Calculated properties

With HSE06, we obtain for interstitial hydrogen near the interface between amorphous La₂O₃ and the underlying amorphous HfO₂ (z = 6.3 Å into a-La₂O₃ (z = 0 at interface 2), nearest bonded atoms 1 O at q = +1 and 4 La at q = -1) (remark: one site in one model; the H stays a proton, with its electrons on the stack's own atoms; this method missed its lab check) an isotropic part of the 139La hyperfine tensor at the atom with the largest spin, charge state 0 of 318.3 MHz.